[HSE06] tetragonal ordered In0.25Al0.75As (I-42m): calculated bandgap energy = 2.14 eV